r2SCAN meta-GGA predicts that monoclinic SrNiPdBi2 (P21/m) has a room-temperature resistivity of 34.3 uOhm cm. r2SCAN meta-GGA gives rhombohedral Ba2Pt (R-3m) a room-temperature resistivity of 21.9 uOhm cm. DFT (PBEsol) predicts that V2C (P-3m1) has a room-temperature resistivity of 29.5 uOhm cm. r2SCAN meta-GGA predicts that rhombohedral Nd5Mg (R32) has a room-temperature resistivity of 188.5 uOhm cm. DFT (PBEsol) predicts that Li4Sn (R-3m) has a room-temperature resistivity of 30.2 uOhm cm. DFT (PBEsol) gives Heusler ScPd2Al (Fm-3m) a room-temperature resistivity of 20.7 uOhm cm. r2SCAN meta-GGA predicts that monoclinic Ag3ZnIn (P21/m) has a room-temperature resistivity of 7.4 uOhm cm. r2SCAN meta-GGA predicts that rhombohedral ScTi2N2 (R-3m) has a room-temperature resistivity of 38.2 uOhm cm. r2SCAN meta-GGA predicts that Mg5Cd2In5 (C2/m) has a room-temperature resistivity of 14.1 uOhm cm. r2SCAN meta-GGA predicts that ScHf3Si4 (Pm) has a room-temperature resistivity of 33.1 uOhm cm. DFT (PBEsol) predicts that In3GeO6 (R-3) has a room-temperature resistivity of 19.2 uOhm cm. r2SCAN meta-GGA gives orthorhombic Ho2Rh5B4 (Fmmm) a room-temperature resistivity of 51.8 uOhm cm.